DFT results

elementary step CH3F* → CH3* + F* on the Al/Cu-terminated η2-CuAl(001) surface, with cell axes ordered b < c < a by harmonic transition-state theory on rev-vdW-DF2 (remark: this method missed its lab check on barriers) → log10 of the forward rate constant in s⁻¹ (200 °C) 9.9, log10 of the forward rate constant in s⁻¹ (300 °C) 10.5, log10 of the forward rate constant in s⁻¹ (400 °C) 10.9, log10 of the backward rate constant in s⁻¹ (300 °C, per site at unit coverages) -13.4, log10 of the reaction probability per collision from the gas (300 °C) -1.6
I transfer to the surface (SiH2I2* → SiH2I* + I*) on the Si-terminated Mo3Si(110) slab with a preadsorbed O layer of 17.0 atoms nm⁻², 1.35 nm² cell by harmonic transition-state theory on RPBE//rev-vdW-DF2 (remark: the surface itself rearranges; the layer rearranges into a lower form than its reference; it may split as it lands; the layer has a lower arrangement that the search missed; counts from the reactant's rearranged layer; the top may be too high, as its layer is in a higher form than the reactant's; the search may have missed a lower arrangement of the layer; may include a further rebuilding of the surface; only an estimate, as no saddle converged) → log10 of the forward rate constant in s⁻¹ (200 °C) -4.6, log10 of the forward rate constant in s⁻¹ (300 °C) -1.5, log10 of the forward rate constant in s⁻¹ (400 °C) 0.6
Cl transfer to the surface (RuCl2(CO)3* → RuCl(CO)3* + Cl*) on the Al-terminated RuAl(100) slab with a preadsorbed H layer of 13.0 atoms nm⁻², 1.07 nm² cell by harmonic transition-state theory on optB88-vdW//rev-vdW-DF2 (remark: the same calculation in rev-vdW-DF2 missed its lab check on clean surfaces' barriers; the layer rearranges into a higher form than its reference, and a lower one may exist; it may split as it lands; may be too fast, as any rise to the separated fragments isn't counted) → log10 of the forward rate constant in s⁻¹ (200 °C) 10.7, log10 of the forward rate constant in s⁻¹ (300 °C) 11.0, log10 of the forward rate constant in s⁻¹ (400 °C) 11.3
surface reaction Al(CH3)2Cl2(ads) + NiCl(ads) → Al(CH3)Cl2(ads) + Ni(CH3)Cl(ads) on Al-terminated Ni2Al3(10-11) by harmonic transition-state theory on optB88-vdW//rev-vdW-DF2 (remark: the same calculation in rev-vdW-DF2 missed its lab check on barriers; the saddle is only one stage's, and another may be higher; DFT didn't follow the whole path) → log10 of the forward rate constant in s⁻¹ (200 °C, per site at unit coverages) 8.7, log10 of the forward rate constant in s⁻¹ (300 °C, per site at unit coverages) 9.3, log10 of the forward rate constant in s⁻¹ (400 °C, per site at unit coverages) 9.8, log10 of the backward rate constant in s⁻¹ (300 °C, per site at unit coverages) 6.7